Calculated properties

Compound & Space group & Method & E_mix (ref. CsRbNa2S2 and CsRbK2S2, both P4mm) [meV atom⁻¹] \\
\hline
ordered Cs0.5Rb0.5K0.5Na0.5S & Pmm2, No. 25 & MACE-MPA-0+D3(BJ) (machine-learned potential) & 25.67 \\